Computed values

Formula & Space group & Functional & ΔH$_f$ [eV per atom] \\
\hline
Co$_7$Pt & Fm$\bar{3}$m, No. 225 & r²SCAN & 0.0 \\
Sr5MoN5 & C2/m & r2SCAN+rVV10 & -1.0 \\
BiSn3Te4 & R-3m & r2SCAN+rVV10 & -0.2 \\
AgInGeSe$_4$ & I$\bar{4}$, No. 82 & r2SCAN+rVV10 & -0.4 \\